First-principles data

Calculations on TlMn2OF7 in Imm2 with r2SCAN+U yield a volume of 13.4 Å³/atom. With r²SCAN, we obtain for La2Ni6Zn11 in R-3m a volume of 14.8 Å³/atom. With r2SCAN+rVV10, we obtain for Bi4O5Te in P1 a density of 9.12 g/cm³, an energy above competing phases of 38 meV/atom and a cohesive energy of 3.84 eV/atom. Calculations on Pa2VN3 in Immm (species: O2) with r²SCAN yield an energy given off on taking up O2 of 10.98 eV per molecule and a mass that the first step takes up as O2 of 2.9 %. With r2SCAN+rVV10, we obtain for NaBeAsO4 in R-3m a formation energy of -2.05 eV/atom. With r2SCAN+U, we obtain for CsKV2F6 in P63/mmc a formation energy of -3.03 eV/atom. Calculations on Ca2Mn5Ga3 in I4/mmm with r²SCAN yield a density of 4.87 g/cm³, a cohesive energy of 3.17 eV/atom and a states at Fermi level of 0.446 per eV per atom. With r²SCAN, we obtain for NaAl3V2O9 in P-3 (remark: the magnetic order is undecided) a largest atomic moment of 1.44 μB and a magnetisation of 0.16 T. Calculations on KP in P212121 with r²SCAN yield a bulk modulus of 21 GPa. With PBE, we obtain for C14 Laves phase BaMg2 a shear modulus of 13 GPa and a Young's modulus of 32 GPa. With r²SCAN, we obtain for SrAuIn3 in I4mm a volume of 26.4 Å³/atom. Calculations on LaPtAg2 in Cmcm with PBE yield a volume of 22.2 Å³/atom.